DFT results

r²SCAN run on trigonal Ti₁₀Ge₆C (space group P3̄1m, trigonal) finished: ε′(633 nm) = 4.3, imaginary part of the dielectric constant at a wavelength of 633 nm = 18